formula; symmetry; method; CBM effective mass [m₀]
EuAg2SiS4; I222; r2SCAN; 0.32
Cs₂KLuAs₂; #72; r2SCAN+rVV10; 0.32